Calculated properties

PBE run on CuBiTe2 in R3m, at a pressure of 1 GPa finished: lattice constant a = 4.411 Å, lattice constant c = 23.21 Å, density = 6.720 g/cm³, mean distance to the nearest neighbour = 2.718 Å, shortest distance from Cu to its first shell of neighbours = 2.559 Å, longest distance from Cu to its first shell of neighbours = 2.700 Å
PBE run on SnBi in Cmce, uniaxial strain ε = -0.75% along [010] finished: lattice constant a = 11.37 Å, lattice constant b = 6.435 Å, lattice constant c = 6.596 Å, density = 9.017 g/cm³, mean distance to the nearest neighbour = 3.229 Å, shortest distance from Sn to its first shell of neighbours = 3.124 Å
PBE+U run on Eu6Zn23Sb in Fm-3m finished: lattice constant a = 13.41 Å
PBEsol run on WRuO4 in P-42_1m, under biaxial strain of +2% in the (001) plane finished: lattice constant a = 4.854 Å, lattice constant c = 5.558 Å, density = 8.850 g/cm³, mean distance to the nearest neighbour = 1.951 Å, shortest distance from O to its first shell of neighbours = 1.902 Å, longest distance from O to its first shell of neighbours = 2.078 Å
PBE run on B2 MgY in Pm-3m finished: lattice constant a = 3.801 Å, density = 3.423 g/cm³, mean distance to the nearest neighbour = 3.292 Å [experiment: a = 3.79 Å (CsCl type, 298 K)]
PBE run on CrN in I4/mmm finished: lattice constant a = 2.931 Å, lattice constant c = 4.117 Å, density = 6.199 g/cm³, mean distance to the nearest neighbour = 2.058 Å [experiment: CrN (NaCl type, Fm-3m): density = 6.1 g/cm³ (X-ray density, X-ray powder diffraction)]
PBE run on Y2ScInN4 in R3m finished: lattice constant a = 3.386 Å, lattice constant c = 32.60 Å, density = 6.057 g/cm³, mean distance to the nearest neighbour = 2.358 Å
PBEsol run on Ti3MoSi8 in C222, +1% biaxial strain in the (001) plane finished: lattice constant a = 4.768 Å, lattice constant b = 8.240 Å, lattice constant c = 8.460 Å, density = 4.638 g/cm³, mean distance to the nearest neighbour = 2.509 Å, shortest distance from Si to its first shell of neighbours = 2.494 Å